Relaxed structures from a DFT study of these cases:
- (1-ethyl-1,4-cyclohexadiene)(ethylbenzene)ruthenium adsorbed on a full inhibitor layer of aniline (bound by aniline → C6H6N* + ½ H2; 5.4 per nm²) on bare Cu(111)
- the reaction Ru(PhEt)(Et-chd) → Ru(Et-chd)* + PhEt* (Ru(PhEt)(Et-chd) = (1-ethyl-1,4-cyclohexadiene)(ethylbenzene)ruthenium) at a full inhibitor layer of aniline (bound by aniline → C6H6N* + ½ H2; 5.4 per nm²) on bare Cu(111)
- the reaction Ru(PhEt)(Et-chd) → Ru(PhEt)* + Et-chd* (Ru(PhEt)(Et-chd) = (1-ethyl-1,4-cyclohexadiene)(ethylbenzene)ruthenium) at a full inhibitor layer of aniline (bound by aniline → C6H6N* + ½ H2; 5.4 per nm²) on bare Cu(111)
- (1-ethyl-1,4-cyclohexadiene)(ethylbenzene)ruthenium adsorbed on a full inhibitor layer of aniline (bound by aniline → C6H6N* + ½ H2; 5.4 per nm²), less one molecule per cell, on bare Cu(111)
- the reaction Ru(PhEt)(Et-chd) → Ru(PhEt)* + Et-chd* (Ru(PhEt)(Et-chd) = (1-ethyl-1,4-cyclohexadiene)(ethylbenzene)ruthenium) at a full inhibitor layer of aniline (bound by aniline → C6H6N* + ½ H2; 5.4 per nm²), less one molecule per cell, on bare Cu(111)

They can include metastable forms and reference structures, such as a clean host or a free molecule. Learned potentials proposed many of the starting structures, and made any amorphous part.

A slab (C58Cu108H64N7Ru), relaxed in r2SCAN+rVV10 with the first 54 atoms held:
238
Lattice="13.0813 0 0 -6.5407 11.3288 0 0 0 32.5" pbc="T T F"
Cu 2.907 0 6
Cu 7.267 0 6
Cu 11.628 0 6
Cu 0.727 1.259 6
Cu 5.087 1.259 6
Cu 9.448 1.259 6
Cu -1.454 2.518 6
Cu 2.907 2.518 6
Cu 7.267 2.518 6
Cu 0.727 3.776 6
Cu 5.087 3.776 6
Cu 9.448 3.776 6
Cu -1.454 5.035 6
Cu 2.907 5.035 6
Cu 7.267 5.035 6
Cu -3.634 6.294 6
Cu 0.727 6.294 6
Cu 5.087 6.294 6
Cu -1.454 7.553 6
Cu 2.907 7.553 6
Cu 7.267 7.553 6
Cu -3.634 8.811 6
Cu 0.727 8.811 6
Cu 5.087 8.811 6
Cu -5.814 10.07 6
Cu -1.453 10.07 6
Cu 2.907 10.07 6
Cu 1.454 0 8.056
Cu 5.814 0 8.056
Cu 10.174 0 8.056
Cu -0.727 1.259 8.056
Cu 3.634 1.259 8.056
Cu 7.994 1.259 8.056
Cu 1.454 2.518 8.056
Cu 5.814 2.518 8.056
Cu 10.174 2.518 8.056
Cu -0.727 3.776 8.056
Cu 3.634 3.776 8.056
Cu 7.994 3.776 8.056
Cu -2.907 5.035 8.056
Cu 1.454 5.035 8.056
Cu 5.814 5.035 8.056
Cu -0.727 6.294 8.056
Cu 3.634 6.294 8.056
Cu 7.994 6.294 8.056
Cu -2.907 7.553 8.056
Cu 1.454 7.553 8.056
Cu 5.814 7.553 8.056
Cu -5.087 8.811 8.056
Cu -0.727 8.811 8.056
Cu 3.634 8.811 8.056
Cu -2.907 10.07 8.056
Cu 1.454 10.07 8.056
Cu 5.814 10.07 8.056
Cu 6.557 1.224 10.102
Cu 10.917 1.248 10.088
Cu 2.158 1.283 10.124
Cu 4.342 2.504 10.101
Cu 8.724 2.509 10.056
Cu 2.16 3.737 10.097
Cu 10.908 3.724 10.089
Cu 6.509 3.753 10.099
Cu -0.004 5.002 10.097
Cu 4.379 5.005 10.052
Cu 8.724 5.044 10.091
Cu -2.231 6.278 10.1
Cu 2.153 6.31 10.1
Cu 6.565 6.299 10.101
Cu -0.012 7.493 10.083
Cu 4.349 7.54 10.098
Cu -2.184 8.807 10.095
Cu 2.196 8.812 10.092
Cu -4.372 10.038 10.081
Cu -2.178 11.296 10.074
Cu 2.18 11.318 10.082
Cu 6.536 11.315 10.087
Cu -0.025 2.52 10.155
Cu -4.36 7.563 10.182
Cu 6.502 8.755 10.197
Cu -0.013 10.074 10.151
Cu 4.361 10.057 10.188
Cu 2.967 5.042 11.949
Cu 2.882 0.035 12.01
Cu 5.128 1.195 12.045
Cu 9.468 1.322 12.04
Cu -1.52 4.995 12.022
Cu 0.699 8.691 12.017
Cu 7.299 2.498 12.085
Cu 9.428 3.761 12.058
Cu 7.259 4.975 12.072
Cu 5.128 6.231 12.058
Cu -1.456 7.49 12.063
Cu 7.273 10.011 12.092
Cu 2.832 10.159 12.144
Cu 11.601 0.01 12.152
Cu 0.765 1.249 12.157
Cu 5.131 3.718 12.22
Cu 0.755 3.764 12.176
Cu 2.891 7.481 12.16
Cu -3.578 8.857 12.193
Cu -1.423 10.034 12.243
Cu 7.283 0.034 12.27
Cu 2.959 2.482 12.285
Cu 0.677 6.231 12.268
Cu 9.436 6.263 12.285
Cu 7.282 7.486 12.346
Cu 5.08 8.755 12.316
N 12.4 1.145 13.521
H -0.999 2.109 13.615
N 4.004 3.304 13.849
N 0.9 4.914 13.836
N 3.787 8.244 13.782
N -2.627 9.7 13.85
N 1.616 10.553 13.924
H -1.794 4.719 14.005
N 8.47 6.939 13.955
H 3.105 8.98 13.967
H 3.625 4.215 14.099
H 7.372 4.46 14.123
H 1.864 5.025 14.135
H 1.015 9.751 14.122
H -3.182 10.532 14.053
H 5.282 0.928 14.197
H -0.965 7.612 14.328
H -4.172 7.808 14.253
H 9.633 1.451 14.399
H 5.087 10.2 14.645
C -0.24 0.637 14.752
C -1.249 4.592 14.949
H 6.016 7.295 14.916
C 4.454 2.74 15.044
C 0.145 4.685 14.981
C 3.89 7.538 14.992
C 5.105 1.503 15.109
H 1.15 2.237 15.107
C 7.719 4.881 15.07
C 8.281 6.165 15.102
C -2.22 9.2 15.087
C 2.099 11.004 15.132
C -1.343 8.114 15.221
C 5.818 10.748 15.228
C 9.424 0.836 15.275
H 1.767 7.522 15.319
C 0.725 1.326 15.512
C 5.123 7.14 15.514
C 2.736 7.307 15.759
H 10.023 4.35 16.033
H 7.174 3.115 16.139
C -1.983 4.403 16.103
C 4.28 3.442 16.247
C 7.593 4.111 16.216
H 3.853 4.437 16.211
C 0.77 4.513 16.23
H 1.137 9.421 16.242
H -3.382 10.634 16.184
H 6.064 0.045 16.334
C 5.552 0.996 16.32
H 1.851 4.52 16.277
C -2.703 9.794 16.268
C 1.8 10.276 16.312
C 8.67 6.66 16.363
H -3.978 7.651 16.428
C 9.89 1.232 16.515
H -0.294 6.809 16.544
C -0.956 7.663 16.474
C 6.242 10.241 16.462
H 10.446 2.158 16.596
C 1.157 0.838 16.727
H 5.944 9.233 16.732
C 5.207 6.644 16.809
C 2.829 6.844 17.062
H 6.172 6.354 17.201
C -5.894 10.955 17.23
H 1.929 1.375 17.272
C -1.356 4.293 17.34
C 0.033 4.332 17.389
C 5.346 1.689 17.509
C 4.708 2.925 17.458
C 8.007 4.605 17.452
C 8.542 5.89 17.51
C -2.3 9.349 17.517
C 2.285 10.653 17.536
C 4.071 6.528 17.605
H 1.92 6.708 17.64
C -1.418 8.279 17.635
C 9.645 0.466 17.675
H -5.428 10.493 18.091
Cu 5.179 11.277 18.079
H -1.949 4.193 18.239
H 7.904 3.997 18.344
H 0.554 4.227 18.337
H 5.704 1.28 18.448
H 4.575 3.516 18.358
H -2.676 9.854 18.403
H 1.993 10.08 18.409
H 8.881 6.302 18.456
H 4.152 6.158 18.622
H -1.109 7.912 18.607
H 9.752 0.91 18.661
H -0.153 1.649 18.748
H 6.502 8.768 18.686
H 4.028 8.949 18.827
H 10.619 2.392 19.433
H 1.982 0.406 19.514
C 6.04 8.951 19.647
H 2.333 2.875 19.661
H 2.055 7.662 19.738
C 4.622 9.075 19.725
C -0.511 1.508 19.769
H 3.75 2.005 20.246
C 11.345 2.271 20.233
C 2.697 2.21 20.447
C 1.884 0.913 20.476
H 2.116 10.056 20.47
H -1.509 3.281 20.611
H -5.159 8.946 20.695
C 0.438 1.18 20.787
C 1.846 7.938 20.773
C 6.846 9.017 20.792
Ru 5.517 10.915 20.791
H 0.763 8 20.892
C 4.002 9.211 20.988
C 2.506 9.272 21.123
H 2.302 0.241 21.234
C 10.866 1.317 21.302
H 2.628 2.74 21.4
H 2.216 7.136 21.415
H 9.806 1.145 21.461
C 6.251 9.25 22.049
C 4.83 9.315 22.132
H 2.252 9.562 22.145
C 0.091 1.685 22.179
C 11.811 1.051 22.323
H 0.109 2.783 22.292
H 0.79 1.266 22.908
H 6.853 9.323 22.946
H 4.361 9.485 23.094
H 11.495 0.648 23.28

A slab (C58Cu108H64N7Ru), relaxed in r2SCAN+rVV10 with the first 54 atoms held:
238
Lattice="13.0813 0 0 -6.5407 11.3288 0 0 0 32.5" pbc="T T F"
Cu 2.907 0 6
Cu 7.267 0 6
Cu 11.628 0 6
Cu 0.727 1.259 6
Cu 5.087 1.259 6
Cu 9.448 1.259 6
Cu -1.454 2.518 6
Cu 2.907 2.518 6
Cu 7.267 2.518 6
Cu 0.727 3.776 6
Cu 5.087 3.776 6
Cu 9.448 3.776 6
Cu -1.454 5.035 6
Cu 2.907 5.035 6
Cu 7.267 5.035 6
Cu -3.634 6.294 6
Cu 0.727 6.294 6
Cu 5.087 6.294 6
Cu -1.454 7.553 6
Cu 2.907 7.553 6
Cu 7.267 7.553 6
Cu -3.634 8.811 6
Cu 0.727 8.811 6
Cu 5.087 8.811 6
Cu -5.814 10.07 6
Cu -1.453 10.07 6
Cu 2.907 10.07 6
Cu 1.454 0 8.056
Cu 5.814 0 8.056
Cu 10.174 0 8.056
Cu -0.727 1.259 8.056
Cu 3.634 1.259 8.056
Cu 7.994 1.259 8.056
Cu 1.454 2.518 8.056
Cu 5.814 2.518 8.056
Cu 10.174 2.518 8.056
Cu -0.727 3.776 8.056
Cu 3.634 3.776 8.056
Cu 7.994 3.776 8.056
Cu -2.907 5.035 8.056
Cu 1.454 5.035 8.056
Cu 5.814 5.035 8.056
Cu -0.727 6.294 8.056
Cu 3.634 6.294 8.056
Cu 7.994 6.294 8.056
Cu -2.907 7.553 8.056
Cu 1.454 7.553 8.056
Cu 5.814 7.553 8.056
Cu -5.087 8.811 8.056
Cu -0.727 8.811 8.056
Cu 3.634 8.811 8.056
Cu -2.907 10.07 8.056
Cu 1.454 10.07 8.056
Cu 5.814 10.07 8.056
Cu 6.536 1.225 10.06
Cu 10.889 1.219 10.074
Cu 2.173 1.276 10.134
Cu -0.007 2.474 10.101
Cu 4.346 2.495 10.083
Cu 8.714 2.499 10.064
Cu 6.491 3.748 10.099
Cu 10.904 3.748 10.066
Cu 2.171 3.786 10.099
Cu 4.317 5.004 10.122
Cu 8.733 5.023 10.098
Cu -0.001 5.058 10.084
Cu -2.218 6.281 10.108
Cu 2.185 6.337 10.122
Cu 6.559 6.283 10.083
Cu 4.356 7.546 10.063
Cu -2.179 8.798 10.095
Cu 2.161 8.832 10.13
Cu 6.546 8.751 10.131
Cu 4.343 10.035 10.11
Cu -4.342 10.058 10.108
Cu -2.216 11.288 10.148
Cu 2.189 11.284 10.106
Cu 6.549 11.309 10.092
Cu -4.348 7.554 10.176
Cu 0.028 7.56 10.153
Cu -0.025 10.037 10.16
Cu 0.661 3.732 12.043
Cu 7.255 4.943 12.044
Cu 5.11 6.246 12.03
Cu 7.271 0.022 12.084
Cu 5.121 1.218 12.054
Cu 9.455 1.241 12.073
Cu 7.289 2.467 12.073
Cu 11.59 2.472 12.119
Cu 2.955 2.62 12.143
Cu 9.456 3.713 12.104
Cu -1.493 4.975 12.084
Cu -1.456 7.474 12.06
Cu 3.005 7.676 12.108
Cu 5.195 8.79 12.141
Cu 7.277 10.013 12.05
Cu 5.079 11.319 12.068
Cu 2.833 0.095 12.188
Cu 5.108 3.751 12.235
Cu 2.807 5.154 12.159
Cu 0.676 6.275 12.212
Cu -3.568 8.83 12.19
Cu 0.666 1.243 12.251
Cu 9.441 6.216 12.279
Cu 7.295 7.435 12.288
Cu 0.772 8.868 12.26
Cu -1.432 10.032 12.286
N 3.921 8.648 13.633
H 3.47 9.554 13.733
N 1.811 0.82 13.845
N 3.896 3.389 13.81
H 7.31 4.238 13.935
N 1.77 5.893 13.857
N 8.346 6.777 13.913
N -2.611 9.47 13.875
H 2.165 11.232 13.877
H 5.127 0.991 14.093
H 2.23 1.703 14.131
H 0.225 3.682 14.096
H 3.424 4.252 14.076
H 2.233 6.761 14.12
H -1.605 6.947 14.139
H 7.305 9.66 14.069
N 0.856 8.93 14.192
H -3.05 10.344 14.16
H 4.881 6.206 14.262
H -4.331 7.637 14.277
H 0.338 8.144 14.578
C 7.608 4.642 14.91
C 4.304 8.193 14.878
C 1.856 11.015 14.906
C 1.447 0.156 15.018
C 4.889 1.513 15.025
C 4.264 2.76 14.999
C 0.527 4.141 15.042
C 1.311 5.304 15.032
C 8.124 5.938 15.015
C -5.605 10.183 15.015
C 4.778 6.893 15.105
C -1.791 7.478 15.079
C -2.323 8.777 15.054
C 1.168 9.796 15.159
H 9.178 1.531 15.622
H 4.147 10.133 15.821
C 8.664 0.614 15.895
H 7.02 2.834 15.883
C 7.437 3.825 16.018
C 4.259 9.068 15.998
H 6.892 8.48 16.143
C 5.222 0.907 16.22
H -0.522 2.672 16.178
C 3.985 3.369 16.233
C 0.09 3.566 16.224
H 3.48 4.325 16.242
H -1.175 5.802 16.244
C 7.234 9.504 16.193
H -0.852 11.264 16.187
C 1.648 0.767 16.267
H 2.051 1.77 16.303
C 1.635 5.856 16.286
C 8.438 6.384 16.309
H 2.278 6.74 16.312
C -1.547 6.817 16.271
C -2.62 9.364 16.297
H -3.072 10.346 16.318
C 5.134 6.456 16.377
H -4.249 7.382 16.436
H 5.519 5.453 16.496
C 0.807 9.551 16.544
H 0.067 8.786 16.752
Cu 2.556 8.694 17.126
C 8.232 0.438 17.216
C 7.767 4.281 17.291
C 4.605 8.61 17.292
C 1.368 0.097 17.449
C 4.953 1.523 17.438
C 4.333 2.766 17.431
C 8.263 5.574 17.419
C -5.639 10.116 17.425
C 0.44 4.117 17.455
C 1.218 5.27 17.471
C 5.02 7.282 17.484
C -1.804 7.434 17.493
C -2.359 8.709 17.49
C 1.014 10.574 17.525
H 8.327 1.236 17.941
H 4.745 9.347 18.074
H 7.614 3.653 18.162
H 7.266 9.569 18.344
H 1.547 0.602 18.392
H 5.222 1.04 18.37
H 4.11 3.279 18.361
H 0.111 3.655 18.379
H 1.515 5.717 18.413
H 8.52 5.964 18.398
H -1.612 6.907 18.419
H -2.621 9.207 18.419
H 0.309 10.522 18.419
H 5.317 6.931 18.465
H -2.389 4.607 19.157
Ru 1.86 9.759 19.32
H 0.598 7.315 19.656
H 3.036 6.777 19.814
H 4.417 8.826 20.085
H -1.197 8.928 20.088
C -2.278 5.014 20.165
H -2.87 5.93 20.213
C 1.276 7.951 20.222
H 7.072 0.822 20.277
H -1.23 5.285 20.311
C 3.394 8.802 20.447
C 7.281 1.858 20.535
H 9.402 1.543 20.551
H 5.217 2.456 20.578
C 2.669 7.48 20.566
C 8.602 2.263 20.694
C 6.246 2.769 20.702
C 8.915 3.577 21.036
C 6.545 4.087 21.03
C 0.74 9.047 20.956
C -0.741 9.277 21.018
H -0.951 10.35 21.101
H 10.99 3.129 21.198
C 10.344 4.01 21.222
C 7.865 4.484 21.197
H 5.745 4.807 21.161
C 2.881 9.905 21.173
H 3.505 10.775 21.355
H 8.086 5.513 21.464
H 2.758 6.996 21.554
C 1.643 9.667 22.007
H -1.195 7.469 22.13
H 10.46 4.456 22.216
C -1.371 8.544 22.207
H -2.449 8.711 22.243
H 1.218 10.611 22.358
H 1.813 9.028 22.891
H -0.946 8.888 23.152

A slab (C58Cu108H64N7Ru), relaxed in r2SCAN+rVV10 with the first 54 atoms held:
238
Lattice="13.0813 0 0 -6.5407 11.3288 0 0 0 32.5" pbc="T T F"
Cu 2.907 0 6
Cu 7.267 0 6
Cu 11.628 0 6
Cu 0.727 1.259 6
Cu 5.087 1.259 6
Cu 9.448 1.259 6
Cu -1.454 2.518 6
Cu 2.907 2.518 6
Cu 7.267 2.518 6
Cu 0.727 3.776 6
Cu 5.087 3.776 6
Cu 9.448 3.776 6
Cu -1.454 5.035 6
Cu 2.907 5.035 6
Cu 7.267 5.035 6
Cu -3.634 6.294 6
Cu 0.727 6.294 6
Cu 5.087 6.294 6
Cu -1.454 7.553 6
Cu 2.907 7.553 6
Cu 7.267 7.553 6
Cu -3.634 8.811 6
Cu 0.727 8.811 6
Cu 5.087 8.811 6
Cu -5.814 10.07 6
Cu -1.453 10.07 6
Cu 2.907 10.07 6
Cu 1.454 0 8.056
Cu 5.814 0 8.056
Cu 10.174 0 8.056
Cu -0.727 1.259 8.056
Cu 3.634 1.259 8.056
Cu 7.994 1.259 8.056
Cu 1.454 2.518 8.056
Cu 5.814 2.518 8.056
Cu 10.174 2.518 8.056
Cu -0.727 3.776 8.056
Cu 3.634 3.776 8.056
Cu 7.994 3.776 8.056
Cu -2.907 5.035 8.056
Cu 1.454 5.035 8.056
Cu 5.814 5.035 8.056
Cu -0.727 6.294 8.056
Cu 3.634 6.294 8.056
Cu 7.994 6.294 8.056
Cu -2.907 7.553 8.056
Cu 1.454 7.553 8.056
Cu 5.814 7.553 8.056
Cu -5.087 8.811 8.056
Cu -0.727 8.811 8.056
Cu 3.634 8.811 8.056
Cu -2.907 10.07 8.056
Cu 1.454 10.07 8.056
Cu 5.814 10.07 8.056
Cu 6.537 1.226 10.06
Cu 10.893 1.22 10.07
Cu 2.175 1.277 10.137
Cu -0.003 2.475 10.101
Cu 4.347 2.497 10.084
Cu 8.713 2.501 10.061
Cu 10.905 3.748 10.065
Cu 2.175 3.789 10.102
Cu 6.49 3.751 10.097
Cu 4.319 5.008 10.126
Cu 8.732 5.025 10.096
Cu 0 5.058 10.083
Cu -2.22 6.28 10.105
Cu 2.187 6.341 10.128
Cu 6.556 6.285 10.083
Cu 0.026 7.556 10.146
Cu 4.354 7.55 10.071
Cu -2.179 8.798 10.093
Cu 2.162 8.833 10.134
Cu 6.542 8.754 10.136
Cu 4.343 10.037 10.113
Cu -4.341 10.059 10.11
Cu -6.529 11.311 10.092
Cu -2.214 11.289 10.15
Cu 2.189 11.285 10.102
Cu -4.349 7.556 10.173
Cu -0.025 10.036 10.156
Cu 0.667 3.732 12.041
Cu 7.254 4.947 12.04
Cu 5.108 6.254 12.038
Cu 7.268 0.021 12.078
Cu 5.123 1.22 12.056
Cu 9.462 1.251 12.059
Cu 7.29 2.472 12.069
Cu 11.596 2.474 12.12
Cu 2.96 2.621 12.145
Cu 9.457 3.717 12.104
Cu -1.492 4.972 12.08
Cu -1.459 7.468 12.053
Cu 3.009 7.693 12.127
Cu 7.28 10.016 12.053
Cu 5.084 11.323 12.068
Cu 2.841 0.094 12.194
Cu 5.108 3.754 12.237
Cu 2.814 5.164 12.168
Cu 0.676 6.266 12.212
Cu -3.565 8.83 12.19
Cu 0.753 8.842 12.243
Cu 5.193 8.799 12.157
Cu 0.673 1.241 12.259
Cu 9.436 6.217 12.272
Cu 7.289 7.442 12.281
Cu -1.431 10.031 12.284
N 3.917 8.679 13.657
H 3.479 9.593 13.742
H 2.098 11.159 13.667
N 3.905 3.379 13.819
N 1.825 0.824 13.856
H 7.201 4.283 13.925
N 1.777 5.9 13.862
N 8.33 6.789 13.9
N -2.585 9.436 13.878
H 5.114 0.969 14.117
H 2.245 1.707 14.136
H 0.312 3.641 14.073
H 3.434 4.243 14.084
H 2.22 6.777 14.129
H -1.587 6.9 14.099
H 7.287 9.68 14.077
N 0.831 8.896 14.17
H -3.021 10.305 14.181
H 4.792 6.23 14.334
H -4.334 7.641 14.267
H 0.345 8.114 14.598
C 1.815 11.022 14.72
C 7.549 4.665 14.892
C 4.302 8.246 14.912
C 1.499 0.147 15.03
C 4.895 1.504 15.046
C 4.28 2.757 15.011
C 0.597 4.098 15.025
C 1.333 5.293 15.032
C 8.102 5.946 14.996
C -1.765 7.42 15.046
C -2.285 8.724 15.043
C -5.568 10.18 15.025
C 1.161 9.812 15.081
C 4.735 6.94 15.162
H 9.13 1.599 15.269
C 8.661 0.687 15.627
H 4.273 10.222 15.784
H 6.959 2.857 15.86
C 7.396 3.838 15.994
C 4.318 9.159 16.009
H -0.381 2.562 16.133
H 6.956 8.463 16.143
C 5.24 0.912 16.246
C 4.018 3.382 16.242
C 0.187 3.484 16.195
H 3.517 4.341 16.245
H -1.165 5.716 16.178
C -1.524 6.735 16.226
C 7.314 9.481 16.198
H -0.841 11.265 16.221
C 1.753 0.733 16.282
H 2.168 1.731 16.321
C 1.615 5.858 16.293
C 8.455 6.37 16.286
H 2.176 6.791 16.337
C -2.565 9.294 16.297
H -3.005 10.281 16.336
C 5.119 6.527 16.438
H -4.206 7.357 16.414
C 0.901 9.639 16.489
H 5.48 5.516 16.572
H 0.255 8.824 16.805
C 8.356 0.549 16.981
C 7.771 4.27 17.262
C 4.705 8.728 17.307
Cu 2.718 9.114 17.31
C 4.375 2.791 17.443
C 0.52 4.03 17.432
C 8.293 5.552 17.391
C -5.501 10.067 17.432
C 1.23 10.678 17.412
C 1.515 0.044 17.461
C 4.992 1.546 17.459
C 1.229 5.226 17.465
C -1.783 7.327 17.459
C 5.08 7.387 17.519
C -2.326 8.607 17.476
H 8.54 1.357 17.676
H 4.966 9.477 18.049
H 7.638 3.63 18.127
H 11.264 1.173 18.272
H 7.444 9.496 18.345
H 1.745 0.53 18.405
H 5.271 1.073 18.395
H 4.163 3.315 18.37
H 0.248 3.524 18.351
H 1.488 5.67 18.419
H 8.587 5.929 18.365
H -1.615 6.772 18.375
H -2.611 9.076 18.412
H 0.676 10.641 18.392
H 5.42 7.058 18.494
H 0.649 7.745 18.992
H 3.781 11.285 19.084
H -1.791 3.567 19.187
C 10.909 0.882 19.267
H 3 6.939 19.325
H -1.03 9.555 19.61
Ru 2.119 10.064 19.58
C 10.401 3.296 19.747
H 6.151 11.066 19.73
C 10.031 1.955 19.845
C 1.273 8.153 19.785
C 12.091 0.537 20.167
C 2.555 7.449 20.182
H -0.347 1.41 20.296
C 9.633 4.291 20.337
H 9.941 5.326 20.251
H 4.442 8.689 20.319
C 8.859 1.645 20.533
C 3.382 8.658 20.558
H 8.552 0.591 20.654
C 0.701 9.056 20.733
C -0.741 9.462 20.66
H -1.55 7.465 20.895
C 8.462 3.967 21.012
H 2.441 6.711 20.995
C 8.069 2.637 21.1
H -0.868 10.45 21.117
H 11.748 0.226 21.155
H -2.708 8.75 21.268
C -1.661 8.451 21.35
H 7.854 4.746 21.456
C 2.842 9.54 21.516
H 7.153 2.37 21.616
C 1.459 9.22 22.041
H 3.471 10.253 22.039
H -1.419 8.358 22.411
H 1.051 10.06 22.608
H 1.424 8.332 22.695

A slab (C42Cu108H42N7), relaxed in r2SCAN+rVV10 with the first 54 atoms held:
199
Lattice="13.0813 0 0 -6.5407 11.3288 0 0 0 27.5" pbc="T T F"
Cu 2.907 0 6
Cu 7.267 0 6
Cu 11.628 0 6
Cu 0.727 1.259 6
Cu 5.087 1.259 6
Cu 9.448 1.259 6
Cu -1.454 2.518 6
Cu 2.907 2.518 6
Cu 7.267 2.518 6
Cu 0.727 3.776 6
Cu 5.087 3.776 6
Cu 9.448 3.776 6
Cu -1.454 5.035 6
Cu 2.907 5.035 6
Cu 7.267 5.035 6
Cu -3.634 6.294 6
Cu 0.727 6.294 6
Cu 5.087 6.294 6
Cu -1.454 7.553 6
Cu 2.907 7.553 6
Cu 7.267 7.553 6
Cu -3.634 8.811 6
Cu 0.727 8.811 6
Cu 5.087 8.811 6
Cu -5.814 10.07 6
Cu -1.453 10.07 6
Cu 2.907 10.07 6
Cu 1.454 0 8.055
Cu 5.814 0 8.055
Cu 10.174 0 8.055
Cu -0.727 1.259 8.055
Cu 3.634 1.259 8.055
Cu 7.994 1.259 8.055
Cu 1.454 2.518 8.055
Cu 5.814 2.518 8.055
Cu 10.174 2.518 8.055
Cu -0.727 3.776 8.055
Cu 3.634 3.776 8.055
Cu 7.994 3.776 8.055
Cu -2.907 5.035 8.055
Cu 1.454 5.035 8.055
Cu 5.814 5.035 8.055
Cu -0.727 6.294 8.055
Cu 3.634 6.294 8.055
Cu 7.994 6.294 8.055
Cu -2.907 7.553 8.055
Cu 1.454 7.553 8.055
Cu 5.814 7.553 8.055
Cu -5.087 8.811 8.055
Cu -0.727 8.811 8.055
Cu 3.634 8.811 8.055
Cu -2.907 10.07 8.055
Cu 1.454 10.07 8.055
Cu 5.814 10.07 8.055
Cu 6.534 1.228 10.06
Cu 10.89 1.22 10.074
Cu 2.174 1.276 10.137
Cu -0.005 2.473 10.104
Cu 4.346 2.496 10.085
Cu 8.714 2.499 10.065
Cu 6.49 3.749 10.099
Cu 10.903 3.746 10.067
Cu 2.172 3.788 10.103
Cu 4.318 5.005 10.123
Cu 8.732 5.023 10.1
Cu -0.001 5.056 10.084
Cu -2.221 6.278 10.106
Cu 2.186 6.341 10.125
Cu 6.558 6.284 10.083
Cu 4.356 7.548 10.067
Cu 0.023 7.556 10.141
Cu -2.181 8.798 10.097
Cu 2.163 8.832 10.124
Cu 6.548 8.753 10.132
Cu -0.029 10.039 10.147
Cu 4.344 10.037 10.11
Cu -4.341 10.058 10.11
Cu -6.53 11.31 10.093
Cu 2.189 11.284 10.104
Cu -4.348 7.554 10.178
Cu -2.215 11.288 10.152
Cu 0.663 3.733 12.048
Cu 7.254 4.943 12.043
Cu 5.108 6.252 12.032
Cu 7.268 0.021 12.071
Cu 5.122 1.218 12.059
Cu 9.457 1.241 12.073
Cu 7.29 2.468 12.074
Cu 11.593 2.473 12.125
Cu 2.956 2.62 12.146
Cu 9.455 3.713 12.108
Cu -1.495 4.972 12.084
Cu -1.461 7.467 12.052
Cu 3.015 7.704 12.12
Cu 5.201 8.797 12.143
Cu 7.282 10.017 12.053
Cu 5.084 11.323 12.068
Cu 2.841 0.092 12.195
Cu 5.106 3.751 12.237
Cu 2.818 5.165 12.162
Cu 0.674 6.268 12.203
Cu -3.567 8.828 12.196
Cu 0.759 8.859 12.215
Cu 0.672 1.242 12.261
Cu 9.431 6.216 12.283
Cu 7.289 7.439 12.287
Cu -1.435 10.031 12.293
N 3.931 8.708 13.647
H 3.495 9.626 13.719
N 3.902 3.376 13.817
N 1.799 5.909 13.838
N 1.825 0.815 13.852
H 7.164 4.302 13.929
N 8.312 6.794 13.916
N -2.609 9.445 13.886
H 1.967 11.274 13.862
H 5.138 0.982 14.137
H 2.247 1.698 14.131
H 0.371 3.624 14.146
H 3.428 4.24 14.075
H 2.234 6.796 14.086
H -1.66 6.899 14.099
N 0.778 8.896 14.133
H 7.319 9.657 14.094
H -3.037 10.319 14.186
H -4.349 7.645 14.284
H 4.826 6.269 14.359
H 0.291 8.086 14.505
C 7.52 4.672 14.897
C 4.337 8.298 14.899
C 1.71 11 14.893
C 1.491 0.146 15.032
C 4.271 2.761 15.016
C 1.353 5.338 15.03
C 8.082 5.949 15.011
C -1.815 7.421 15.05
C -5.559 10.173 15.038
C 4.899 1.515 15.062
C 0.632 4.137 15.075
C -2.312 8.733 15.054
C 1.065 9.752 15.118
C 4.755 6.987 15.177
H 9.064 1.477 15.673
H 4.351 10.287 15.749
H 6.937 2.853 15.85
C 8.576 0.539 15.917
C 7.374 3.833 15.991
C 4.375 9.226 15.981
C 3.988 3.39 16.24
H 3.474 4.343 16.233
H -1.227 5.708 16.172
C -1.572 6.731 16.225
H 6.97 8.468 16.179
C 7.316 9.491 16.221
C 1.723 0.754 16.277
C 5.242 0.935 16.27
H 2.122 1.758 16.305
H -0.357 2.669 16.264
C 0.209 3.593 16.278
C 1.63 5.962 16.261
C 8.441 6.361 16.304
H 2.193 6.896 16.256
C -2.562 9.31 16.311
H -0.821 11.297 16.26
H -4.215 7.344 16.44
H -2.98 10.307 16.355
C 5.069 6.579 16.468
C 0.753 9.445 16.495
H 5.403 5.562 16.628
H 0.134 8.583 16.711
Cu 2.655 9.07 17.035
C 8.289 0.231 17.252
C 7.759 4.252 17.26
C 4.658 8.795 17.304
C 4.339 2.81 17.448
C 8.286 5.531 17.402
C -5.525 10.099 17.449
C 1.476 0.081 17.464
C 4.971 1.572 17.476
C 0.514 4.212 17.488
C 1.228 5.406 17.464
C -1.796 7.331 17.462
C 4.969 7.446 17.548
C -2.304 8.624 17.489
C 1.082 10.355 17.532
H 8.535 0.924 18.045
H 7.629 3.598 18.114
H 4.836 9.541 18.073
H 1.681 0.585 18.403
H 5.245 1.106 18.416
H 4.108 3.333 18.37
H 0.192 3.775 18.425
H 1.47 5.917 18.39
H 8.593 5.894 18.378
H -1.607 6.78 18.376
H -2.521 9.113 18.434
H 7.406 9.548 18.371
H 5.213 7.112 18.548
H 0.73 10.145 18.538
